DFT results

MgCrF<sub>6</sub> (R-3), Fe at the Cr position (Fe<sub>Cr</sub>), 1 in 4 by r2SCAN meta-GGA -> total magnetization of the cell 10 Bohr magnetons, highest spin moment of any atom 3.543 Bohr magnetons
CaY2Ru (P4/mmm), (110) surface, 4.8 Å film by r2SCAN+rVV10 -> density of states within about 0.2 eV of the Fermi energy 1.006 states/eV per atom
(110)-oriented Pd<sub>2</sub>In surface (C2/m), 3.7 Å film by BEEF-vdW (remark: doubtful) -> density of states within about 0.2 eV of the Fermi energy 0.400 states/eV per atom
CsNaHgTe2 (I-4m2), (100) surface, 9.5 Å film by DFT (PBEsol) -> computed E<sub>g</sub>^dir 0.616 eV
NbW2 (P-3m1) by r2SCAN meta-GGA -> length of lattice vector a 4.529 angstrom, cell parameter along the c axis 5.561 angstrom
LaPt<sub>4</sub> (I4/mmm) by r2SCAN meta-GGA -> V/N 19 Å^3/atom
iridium dioxide (IrO<sub>2</sub>) (P4<sub>2</sub>/mnm), Pd at the Ir position (Pd<sub>Ir</sub>), 1 in 8 by rMS-RPBEl (remark: doubtful: it includes the strain energy of another functional's geometry) -> substitution energy 0.8 eV
TiNiP (Pnma), Co at the Ni position (Co<sub>Ni</sub>), 1 in 8 by MACE-MPA-0 (machine-learned potential) -> substitution energy -0.3 eV
FrLiHgSe<sub>2</sub> (I-4m2), Bi at the Se position (Bi<sub>Se</sub>), 1 in 10 by HSE06 hybrid DFT -> computed max. energy gap near E<sub>F</sub> 1.131 eV, computed ε(lowest unoccupied) − ε(highest occupied) 1.131 eV, total magnetization of the cell 1 Bohr magnetons, highest spin moment of any atom 0.388 Bohr magnetons
Cs2RuCl2Br4 (I4/mmm) by HSE06 hybrid DFT (remark: doubtful) -> computed max. energy gap near E<sub>F</sub> 1.553 eV, computed ε(lowest unoccupied) − ε(highest occupied) 1.553 eV
8H-SiC (P63mc), Ir substituting for Si (site 3 of 4), 12.5% Ir by B3LYP -> computed ε(lowest unoccupied) − ε(highest occupied) 0.000 eV
Co<sub>2</sub>AsO<sub>4</sub>Cl (P2<sub>1</sub>/m), Ge at the As position (Ge<sub>As</sub>), 1 in 4 by DFT (PBEsol) -> computed ε(lowest unoccupied) − ε(highest occupied) 0.000 eV
YWO4 (Cmmm) by DFT-LDA -> density of states within about 0.2 eV of the Fermi energy 0.436 states/eV per atom
zinc(II) oxide (ZnO), Se at the Zn position (Se<sub>Zn</sub>), 1 in 18 by HSE06 hybrid DFT -> length of lattice vector a 3.263 angstrom, cell parameter along the c axis 5.309 angstrom, average nearest-neighbor distance at the 4-coordinate dopant site 2.238 angstrom, change in cell volume per atom 2.521 %
Sc<sub>6</sub>Se<sub>2</sub>S<sub>3</sub> (C2/m), P at the S position (P<sub>S</sub>) (site 2 of 2), 1 in 9 by DFT-LDA -> density of states within about 0.4 eV of the Fermi energy 0.536 states/eV per atom
(100)-oriented In<sub>2</sub>GaAsSb<sub>2</sub> surface (I-4m2), 8.8 Å film by DFT (PBEsol) -> computed VBM–CBM gap 0.5 eV
V<sub>5</sub>Ru<sub>2</sub> (C2/m) by r2SCAN meta-GGA -> shortest interatomic distance 2.558 angstrom
CrPt6Ga (P4/mmm), Al substituting for Ga, 1 in 4 by r2SCAN meta-GGA -> density of states within about 0.4 eV of the Fermi energy 0.884 states/eV per atom, spin polarisation near the Fermi level 39.12 %, total magnetization of the cell 11.89 Bohr magnetons, highest spin moment of any atom 3.255 Bohr magnetons
InGaSe<sub>3</sub> (C2/m), neutral Se vacancy (V<sub>Se</sub>) (2-fold site), 30-atom cell by r2SCAN+D3(BJ) -> mean radial shift ⟨Δr⟩ of the defect's first neighbours (negative if inward) -0.355 angstrom, maximum change in position of a host atom 0.415 angstrom
SrCu<sub>3</sub>Ge<sub>2</sub> (P6<sub>3</sub>/mmc), Ni at the Cu position (Ni<sub>Cu</sub>) (7-fold site), 1 in 18 by r2SCAN meta-GGA -> length of lattice vector a 4.110 angstrom, cell parameter along the c axis 14.47 angstrom, average nearest-neighbor distance at the 7-coordinate dopant site 2.443 angstrom, change in cell volume per atom -0.371 %
(010)-oriented Cs<sub>2</sub>AuCdO surface (P2<sub>1</sub>/m), 9.7 Å film by HSEsol (remark: doubtful: this k-mesh is coarse for a metal) -> valence band maximum below the vacuum level 2.6 eV
Sc<sub>2</sub>Zr<sub>2</sub>Se<sub>3</sub>S<sub>3</sub> (Pm) by DFT (PBEsol) -> enthalpy of formation -1.7 eV per atom
La<sub>4</sub>AsPSe<sub>2</sub> (C2) by r2SCAN meta-GGA -> average nearest-neighbor distance around As (CN = 6) 3.035 angstrom, average nearest-neighbor distance around P (CN = 6) 3.006 angstrom
Rh<sub>8</sub>Pt, (110)-oriented slab, about 11 Å thick ({100} on the underlying cubic axes), with Ir for the outermost Rh by DFT (PBEsol) -> density of states within about 0.2 eV of the Fermi energy 1.324 states/eV per atom
RhSeI (P2<sub>1</sub>/m) by r2SCAN+D3(BJ) (remark: doubtful) -> electron effective mass 0.37 m₀
(11-20)-oriented Ga<sub>4</sub>NP<sub>2</sub>As surface (P3m1), 9.3 Å film by DFT-LDA (remark: doubtful: the cells may differ in a second way, such as a distortion that only some of them made, so their differences needn't come from the stated change) -> computed E<sub>g</sub>^dir 0.918 eV
AuBi, (110) film, about 10 Å thick, with Cu for the outermost Au by HISS+SOC (remark: doubtful) -> density of states within about 0.2 eV of the Fermi energy 0.468 states/eV per atom
InGa<sub>2</sub>AlAs<sub>4</sub> (I-4), neutral Al antisite on the In site (Al<sub>In</sub>), 32-atom cell, from the pure elements by r2SCAN meta-GGA -> E<sub>f</sub> -0.4 eV
(11-20)-oriented Y<sub>2</sub>RhZn<sub>6</sub> surface (P-3m1), 5.6 Å film by HSE06 hybrid DFT -> computed VBM–CBM gap 0.0 eV
Ca<sub>3</sub>YHf<sub>2</sub>As<sub>6</sub> (C2/m), neutral Ca vacancy (V<sub>Ca</sub>) (site 2 of 2), 36-atom cell, from the pure elements by r2SCAN meta-GGA -> E<sub>f</sub> 5.0 eV
La4PAsSb2 (P2/m), Te substituting for Sb (site 2 of 2), 1 in 8 by HSE06 hybrid DFT -> density of states within about 0.4 eV of the Fermi energy 0.117 states/eV per atom
Fe<sub>4</sub>Co<sub>3</sub>NiPt<sub>4</sub> (Imm2) by r2SCAN meta-GGA -> average nearest-neighbor distance around Ni (CN = 11) 2.609 angstrom